Simulation summary

MnAlSi in Pnma, (010) surface, 9.1 Å film by DFT-PBEsol -> max. atomic spin moment m$_s$ 2.896 Bohr magnetons